Computed values

Compound, Space group, System, Method, Result
Sb4GaN4As, I-4m2, -, DFT (r2SCAN), reflectivity R(λ = 589 nm) 37.40 %; index of refraction n for 589 nm light 2.688; 193 nm extinction coefficient 1.720
AlPtCoTa, F-43m, -, DFT-PBEsol, reflectivity R(λ = 589 nm) 45.45 %; index of refraction n for 589 nm light 2.980; 589 nm extinction coefficient 2.451; index of refraction n for 193 nm light 1.964; 193 nm extinction coefficient 2.200
Sr6CTeCl6, P4/mmm, lattice fixed to that of Ca6CTeCl6, DFT (r2SCAN), reflectivity R(λ = 589 nm) 10.32 %; index of refraction n for 589 nm light 1.793; 589 nm extinction coefficient 0.443; index of refraction n for 193 nm light 2.103; 193 nm extinction coefficient 0.548
Zr2SSeTe2, Pmm2, -, DFT-PBEsol, reflectivity R(λ = 589 nm) 42.07 %; index of refraction n for 589 nm light 3.582; 589 nm extinction coefficient 1.933; index of refraction n for 193 nm light 1.690; 193 nm extinction coefficient 1.571
Al6NbTi, Cmme, -, r2SCAN-L, reflectivity R(λ = 589 nm) 51.38 %; index of refraction n for 589 nm light 4.546; 589 nm extinction coefficient 2.578; index of refraction n for 193 nm light 0.951; 193 nm extinction coefficient 3.230
Ir7Hg, Fm-3m, -1.5% biaxial strain in the (111) plane, DFT (r2SCAN), reflectivity R(λ = 589 nm) 75.72 %; index of refraction n for 589 nm light 2.441; 589 nm extinction coefficient 5.326; index of refraction n for 193 nm light 1.177; 193 nm extinction coefficient 1.858
CuPt6Zr, P4/mmm, -, DFT (r2SCAN), reflectivity R(λ = 589 nm) 59.79 %; index of refraction n for 589 nm light 4.519; 589 nm extinction coefficient 3.807; index of refraction n for 193 nm light 1.325; 193 nm extinction coefficient 1.871
VGe2, I4/mmm, -, DFT (r2SCAN), reflectivity R(λ = 589 nm) 53.28 %; index of refraction n for 589 nm light 4.857; index of refraction n for 193 nm light 1.447; 193 nm extinction coefficient 3.290
GeMg4O5, I4/mmm, P = 20 GPa, DFT-PBEsol, reflectivity R(λ = 589 nm) 13.76 %; index of refraction n for 193 nm light 2.355; 193 nm extinction coefficient 0.529
Cu2Mg2Cd3As4, P-3m1, -, DFT-PBEsol, reflectivity R(λ = 589 nm) 53.28 %; index of refraction n for 589 nm light 3.766; 589 nm extinction coefficient 3.087; index of refraction n for 193 nm light 0.950; 193 nm extinction coefficient 2.209
CuPt-ordered InGaAs2, R3m, -, DFT-PBEsol, reflectivity R(λ = 589 nm) 41.13 %; index of refraction n for 589 nm light 3.809; 589 nm extinction coefficient 1.660; index of refraction n for 193 nm light 0.995; 193 nm extinction coefficient 2.399
Au2KPO4, I-42m, -, revTPSS, reflectivity R(λ = 589 nm) 15.94 %; index of refraction n for 589 nm light 2.245; 589 nm extinction coefficient 0.390; index of refraction n for 193 nm light 1.907; 193 nm extinction coefficient 0.779